First-principles data

hexagonal Er2NiAs2 in P63/mmc was studied in r2SCAN, where its arsenic 4p band centre (filled states only, Fermi level at zero) equals -3.34 eV. HfTiTe3 in P21/m was studied in r2SCAN+rVV10, where its tellurium 5p band centre (filled states only, Fermi level at zero) equals -3.53 eV.